Cs3RbAu2P2 in Pm by DD-r2SCANH => calculated bandgap energy 1.69 eV